Task: estimate the DD-RSH-CAM with spin-orbit coupling result for Sr2BeAs2 (Pmmn).
Answer: calculated bandgap energy 0.57 eV

Task: estimate the HSE06 result for CaS4Y2 (#227).
Answer: calculated bandgap energy 3.53 eV

Q: What does HSE06+D3 give for PbS (Cmcm)?
A: The calculated bandgap energy is 1.52 eV.
In experiments on PbS (Fm-3m), the band gap is 0.42 eV (300 K).

Q: What does DD-r²SCANH with spin-orbit coupling give for wolframite indium niobate?
A: The calculated bandgap energy is 5.55 eV.

Q: What does HSE06 give for K2Os2O9 (P-1)?
A: The calculated bandgap energy is 2.68 eV.

Q: What does HSE06 give for Cl2HfN2Zr (#160)?
A: The calculated bandgap energy is 2.96 eV.

Task: estimate the HSE06 result for MgGeV2O8 (P-4).
Answer: calculated bandgap energy 5.37 eV

Q: What does HSE06 give for Tl2CdO2 (P-3m1)?
A: The calculated bandgap energy is 1.18 eV.